Formula; Space group; Case; Functional; Remark; Result
In2AlPAs2(010) surface; Cm; 8.4 Å film; PBE+D3(BJ); -; calculated VBM–CBM gap 1.3 eV
GeSi2N4; Pm; -; PET-OMAD-S (machine-learned potential); -; enthalpy of formation -0.9 eV/atom
InS; P63/mmc; atomically thin sheet, 4 layers; r2SCAN+D3(BJ); -; cleavage energy 0.3 J/m²
Sn2GeSi; P3m1; -; WC; -; average DOS within approximately ±0.4 eV of the Fermi level 0.131 states/eV per atom
Al2CTe; R3m; Cd at the Al position (4-fold site), 1 in 32; DFT (PBE); doubtful: it includes the strain energy of another functional's geometry; ΔE_sub 1.3 eV
AgInTe2; R3m; (11-20) surface, 7.0 Å film; DFT (PBE); -; "mean nearest-neighbor separation 2.759 Å; slab thickness between the outermost nuclei 5.326 Å; minimum atomic pair distance r_min 2.718 Å"
ordered Sn0.375Si0.375Ge0.25; Cm; -; PET-MAD-S 1.6 (machine-learned potential); -; "Voigt–Reuss–Hill shear modulus 30.34 GPa; VRH-averaged elastic modulus E 77.39 GPa; frequency of the highest optical mode at Γ in the computed cell 360.2 cm-1; formation energy referenced to the Cm phases of Sn3Ge5 and Sn3Si5 13.75 meV atom⁻¹; ν (Hill average) 0.275; HV (empirical estimate) 4.582 GPa"
Mo6IrPt; Pm-3; neutral Mo antisite on the Ir site, 32-atom cell, from the pure elements; DFT (PBEsol); -; E_f 0.7 eV